Simulation summary

orthorhombic Ti₃Mo (space group Immm, #71) by DFT-r2SCAN (remark: without LO-TO splitting) => ω_max(Γ) 241 1/cm
rhombohedral Mg₂GaBiO₆ (space group R3, #146), -4.5% (101̄0) biaxial strain, out-of-plane dimension fixed by DFT-r2SCAN (remark: without LO-TO splitting) => ω_max(Γ) 727 1/cm
rhombohedral K₄LiI₅ (space group R3̄m, #166) by MACE-MPA-0 (machine-learned potential) (remark: without LO-TO splitting) => ω_max(Γ) 220 1/cm
trigonal SnGe₆Si (space group P3m1, #156), at 1.5 GPa by DFT (LDA) (remark: without LO-TO splitting) => ω_max(Γ) 379 1/cm
WAs2 (space group C2/m), +2% uniaxial strain along [010] by DFT-r2SCAN (remark: without LO-TO splitting) => ω_max(Γ) 288 1/cm
L1₂-ordered Pt₃Ag, +2.4% (001) biaxial strain, out-of-plane dimension fixed by EAM (force field) (remark: without LO-TO splitting) => ω_max(Γ) 170 1/cm
MgRhPtAl (space group F-43m) by DFT-PBEsol (remark: without LO-TO splitting) => ω_max(Γ) 341 1/cm
monoclinic mercury(II) cyanamide (space group P2₁/c, #14), biaxially strained by +1.5% in the (010) plane by rVV10 (remark: without LO-TO splitting) => ω_max(Γ) 2030 1/cm